Calculated properties

Q: What does HSE06 give for a (101) thin film of ScAgAs$_2$ (about 11 Å thick (on the ordered crystal's own axes), with Li for the outermost Ag)?
A: The calculated energy band gap is 0.00 eV.

Task: estimate the HSE06 result for Cr$_2$InCl$_6$ (11$\bar{2}$0) (space group P$\bar{3}$1m) (9.3 Å film) (remark: doubtful: the gap is so narrow that the bands may be crossed or inverted).
Answer: calculated energy band gap 0.09 eV

Q: What does HSE06 give for Au$_5$Sn$_4$ (001) (space group I4/m) (8.1 Å film)?
A: The calculated energy band gap is 0.00 eV.

Q: What does HSE06 give for BaPdIn (110) (space group P2$_1$3) (10.1 Å film)?
A: The calculated energy band gap is 0.00 eV.

Q: What does HSE06 give for MgCdGa7 (space group Imm2)?
A: The calculated energy band gap is 0.00 eV.

Q: What does HSEsol give for a (010) thin film of Ba$_2$InPbP (about 10 Å thick (on the ordered crystal's own axes), with Al for the outermost In)?
A: The calculated energy band gap is 0.55 eV.

Q: What does LDA give for the (10-10) surface of La2Zn6Ge3 (space group P-62m) (13.2 Å film)?
A: The calculated energy band gap is 0.00 eV.

Q: What does PBEsol give for the (11-20) surface of CoAu2CuSn4 (space group P3m1) (8.2 Å film)?
A: The calculated energy band gap is 0.00 eV.

Q: What does HSE06 give for CoCu$_2$Al$_4$ (100) (space group C2/m) (12.5 Å film)?
A: The calculated energy band gap is 0.00 eV.

Q: What does GW (G₀W₀@PBE) give for KBr (space group R3m)?
A: The calculated energy band gap is 6.63 eV.
Measurements on KBr (Fm-3m) find a band gap of 7.5 eV.

Q: What does HSE06 give for Ta4RhGa (space group I422)?
A: The calculated energy band gap is 0.00 eV.

Task: estimate the HSE06+D3(BJ) result for a 2D slab of Ta$_2$WS$_5$Se (space group Cm) (2 layers).
Answer: calculated energy band gap 0.00 eV

Q: What does HSE06 give for KPF$_6$ (11$\bar{2}$0) (space group R$\bar{3}$) (11.0 Å film) (remark: doubtful)?
A: The calculated energy band gap is 9.57 eV.

Task: estimate the PBEsol result for CaLa$_2$RhS$_5$O (space group P1).
Answer: calculated energy band gap 0.00 eV

Q: What does HSE12s give for Mg$_6$Ir$_2$Ag (0001) (space group P$\bar{3}$m1) (8.5 Å film)?
A: The calculated energy band gap is 0.00 eV.

Task: estimate the SG4 result for the (001) surface of UWC2 (space group Pnma) (11.0 Å film).
Answer: calculated energy band gap 0.00 eV

Q: What does r2SCAN give for a (110) film of PdNi2Zn3 (about 8 Å thick, with Mn for the outermost Ni)?
A: The calculated energy band gap is 0.00 eV.

Task: estimate the HSE06 result for Fe$_2$Co (11$\bar{2}$0) (space group P$\bar{6}$m2) (7.3 Å film).
Answer: calculated energy band gap 0.00 eV

Task: estimate the PBEsol result for Ti$_3$V (001) (space group Cmcm) (8.5 Å film).
Answer: calculated energy band gap 0.00 eV

Q: What does HSE06+D3(BJ) give for a sheet of Ca2HgBr6 (space group C2/m) (1 layer)?
A: The calculated energy band gap is 3.50 eV.

Task: estimate the HISS result for Hf$_2$FeIn (110) (space group P4/mmm) (10.7 Å film).
Answer: calculated energy band gap 0.00 eV

Q: What does rev-vdW-DF2 give for AsSb$_5$ (space group Cm)?
A: The calculated energy band gap is 0.00 eV.

Q: What does HSE06 give for Ti$_4$IrAu (110) (space group P4/mmm) (4.3 Å film)?
A: The calculated energy band gap is 0.00 eV.

Task: estimate the GW (G₀W₀@r2SCAN) result for Ba$_4$Hf$_2$ZrTiS$_{12}$ (space group I4mm).
Answer: calculated energy band gap 1.31 eV